Compound	Space group	Theory	Lowest zone-center optical phonon frequency (negative if imaginary) [cm⁻¹]
monoclinic RbK₂SnSb₃	Cm	SevenNet-l3i5 (machine-learned potential)	33.31